* alpha-B [R-3m], (0001) surface, ending in B over B and B, from the bulk band edges: r2SCAN ionisation energy 5.84 eV